Simulation summary

amorphous Ga-Zn oxide (Ga:Zn = 5:1), Ga atom (bonded to 4 O; 3.97 Å from the defect) at an O vacancy holding one H (charge +1; as H on metal; the missing O was bonded to 3 Ga and 1 Zn; nearest metals Ga at 1.7 Å, Ga at 2.1 Å, Ga at 2.3 Å, Zn at 2.8 Å and Ga at 3.5 Å); DFT (r2SCAN) (remark: such values missed their lab check; a learned potential made the glass); quadrupole coupling C_Q of ⁷¹Ga 21.3 MHz; field-gradient asymmetry η 0.54